Simulation summary

Within WC, tetragonal Y3LaO4F4 (I4mm, tetragonal) (remark: doubtful: it includes the strain energy of another functional's geometry) is found to have a mixing energy relative to YOF and LaOF in the P4/nmm structure of 17.43 meV atom⁻¹.